Simulation summary

Crystal & Space group & Theory & Magnetic moment [μ_B/atom] \\
\hline
LiMnNiSn & No. 216 & r²SCAN & 1.01 \\
Th3N4 & R-3m & GGA-PBEsol & 0.00 \\
RbMoBr4 & C2/c & r²SCAN & 0.00 \\
Ag2HgSI2 & Cmc21 & r²SCAN+rVV10 & 0.00 \\